DFT results

Q: What does r2SCAN+rVV10 give for SiCl4 adsorbed on bare Ti(0001) (coverage 0.84 per nm², intact) (remark: the slab's magnetism is unchecked; the slab's magnetism is probably much exaggerated; at best metastable, as a reacted form is lower in r2SCAN+rVV10)?
A: The shortest Cl(adsorbate)-Ti(surface) bond length is 2.98 angstrom and the largest adsorption-induced change in Si-Cl bond length is 0.018 angstrom.

Q: What does rev-vdW-DF2 give for atomic Cl adsorbed on bare C54-TiSi2(001) (surface concentration 0.64E14 cm-2) (remark: the clean slab may have lower forms; the thin slab distorts; the surface is metastable, as it has a lower form; a bond of the surface opens)?
A: The shortest Cl(adsorbate)-Ti(surface) bond length is 2.48 angstrom.